Calculated properties

NiZnGa2 in Cmcm | DFT-r2SCAN | interband contribution to ε_2 at 0.5 eV: 40 | interband contribution to ε_2 at 0.75 eV: 27 | interband contribution to ε_2 at 1 eV: 32 | interband contribution to ε_2 at 1.25 eV: 31 | interband contribution to ε_2 at 1.5 eV: 29 | interband contribution to ε_2 at 2 eV: 28
Sr₃Pd₇Al₂ in No. 166 | DFT-r2SCAN | interband contribution to ε_2 at 3 eV: 9.0 | interband contribution to ε_2 at 5 eV: 4.7
KYCuS₃ in No. 11 | r2SCAN+rVV10 | interband contribution to ε_2 at 3 eV: 0.40 | interband contribution to ε_2 at 5 eV: 4.0
MgHfPt₂Al₂ in No. 164 | DFT-r2SCAN | interband contribution to ε_2 at 0.5 eV: 79 | interband contribution to ε_2 at 0.75 eV: 41 | interband contribution to ε_2 at 1 eV: 19 | interband contribution to ε_2 at 1.25 eV: 12 | interband contribution to ε_2 at 1.5 eV: 10 | interband contribution to ε_2 at 2 eV: 15
MnRh₂Ga₃ in No. 123 | DFT-r2SCAN | interband contribution to ε_2 at 0.5 eV: 64 | interband contribution to ε_2 at 0.75 eV: 46 | interband contribution to ε_2 at 1 eV: 35 | interband contribution to ε_2 at 1.25 eV: 32 | interband contribution to ε_2 at 1.5 eV: 24 | interband contribution to ε_2 at 2 eV: 15
Pd4Cu5Ag in P4/mmm | DFT-r2SCAN | interband contribution to ε_2 at 0.5 eV: 18 | interband contribution to ε_2 at 0.75 eV: 24 | interband contribution to ε_2 at 1 eV: 37 | interband contribution to ε_2 at 1.25 eV: 33 | interband contribution to ε_2 at 1.5 eV: 25 | interband contribution to ε_2 at 2 eV: 17
Rh2Zn3Sn2 in P63/mmc | DFT-r2SCAN | interband contribution to ε_2 at 3 eV: 11 | interband contribution to ε_2 at 5 eV: 8.9
NaSn₅ in No. 113 | DFT-r2SCAN | interband contribution to ε_2 at 0.5 eV: 12 | interband contribution to ε_2 at 0.75 eV: 18 | interband contribution to ε_2 at 1 eV: 27 | interband contribution to ε_2 at 1.25 eV: 20 | interband contribution to ε_2 at 1.5 eV: 18 | interband contribution to ε_2 at 2 eV: 22
Ba₄CaSn₃O₁₂ in No. 229 | DFT-r2SCAN | interband contribution to ε_2 at 3 eV: 0.10 | interband contribution to ε_2 at 5 eV: 0.72
Ce₂Zn₅Pb in No. 63 | DFT-r2SCAN | interband contribution to ε_2 at 0.5 eV: 59 | interband contribution to ε_2 at 0.75 eV: 42 | interband contribution to ε_2 at 1 eV: 32 | interband contribution to ε_2 at 1.25 eV: 28 | interband contribution to ε_2 at 1.5 eV: 28 | interband contribution to ε_2 at 2 eV: 19
LaMgPt₂Al in No. 119 | DFT-r2SCAN | interband contribution to ε_2 at 0.5 eV: 93 | interband contribution to ε_2 at 0.75 eV: 66 | interband contribution to ε_2 at 1 eV: 39 | interband contribution to ε_2 at 1.25 eV: 28 | interband contribution to ε_2 at 1.5 eV: 14 | interband contribution to ε_2 at 2 eV: 11
CaAu₆Zn₂ in No. 191 | DFT-r2SCAN | interband contribution to ε_2 at 0.5 eV: 48 | interband contribution to ε_2 at 0.75 eV: 17 | interband contribution to ε_2 at 1 eV: 14 | interband contribution to ε_2 at 1.25 eV: 16 | interband contribution to ε_2 at 1.5 eV: 15 | interband contribution to ε_2 at 2 eV: 14